First-principles data

crystal  case  functional  remark  result
α-cristobalite SiO2(101) with 4.9 single Si-OH groups per nm²  reaction O-Sc(C5H5)2* + O3 → O-Sc(C5H5)(C5H5O3)* (oxidant's insertion; following O-H* + ScCp3 → O-Sc(C5H5)2* + CpH; the grafted Sc is bonded to one O and one OH of the surface), 1.63 nm² cell  transition-state theory on RPBE//r2SCAN+rVV10  not checked against measurements; one determinant describes ozone poorly  lg(k/s⁻¹), adsorbed state → TS, at 300 °C 8.4; lg(k/s⁻¹), adsorbed state → TS, at 400 °C 8.9
(0001) surface of β-Si3N4 terminated by NH2 (6.0 nm⁻²) and NH (6.0 nm⁻²)  etch step (*N)2(*NH)Si(OCH3) + HCl(g) → (*N)2(*NH)SiCl + CH3OH(g) (HCl replacing OCH3), 1.50 nm² cell  transition-state theory on rev-vdW-DF2//r2SCAN+rVV10  r2SCAN+rVV10 missed its lab check on barriers; a higher saddle may lie on the way; a proton is already shared or passed in the adsorbed state; the saddle may be that of another motion  log₁₀[k(25 °C)/s⁻¹] for reaction from the adsorbed complex -22.6; log₁₀[k(250 °C)/s⁻¹] for reaction from the adsorbed complex -7.0; log₁₀[k(600 °C)/s⁻¹] for reaction from the adsorbed complex 1.3
dimerized Ge(100)-(2×1) with one terminal Ge-H bond per dimer atom  etch step (*Ge)2GeCl2 → the surface without it + GeCl2(g) (GeCl2 leaving; once the site has reacted with 1 HCl), 1.28 nm² cell  transition-state theory on rev-vdW-DF2//r2SCAN+rVV10  r2SCAN+rVV10 missed its lab check on barriers; the products lie above the transition state; the saddle may be that of another motion  log10 of the first-order rate constant (s⁻¹) for crossing the reaction barrier at 25 °C -9.5; log10 of the first-order rate constant (s⁻¹) for crossing the reaction barrier at 250 °C 0.9; log10 of the first-order rate constant (s⁻¹) for crossing the reaction barrier at 600 °C 6.5